DFT results

α-cristobalite SiO2(101) with 4.9 single silanols per nm², etch step (*O)3SiF + HF(g) + NH3(g) → (*O)2SiF2 + *OH + NH3(g) (HF breaking the Si-O back bond, with NH3 as the proton's relay), 1.63 nm² cell; r2SCAN+rVV10; equilibrium length of the newly formed Si-F bond in the optimized product structure: 1.58 angstrom; equilibrium length of the newly formed O-H bond in the optimized product structure: 0.96 angstrom
hydrogen-terminated silicon (110) with one Si-H bond per top-layer atom, etch step (*Si)(*SiH)SiF2 + HF(g) + HF(g) → (*SiH)SiF3 + *SiH + HF(g) (HF breaking the Si-Si back bond, with a second HF as the proton's relay; once the site has reacted with 1 HF), lateral cell size: 1.25 nm²; r2SCAN+rVV10; Si–F distance of the newly created bond at the product geometry: 1.59 angstrom; Si–H distance of the newly created bond at the product geometry: 1.49 angstrom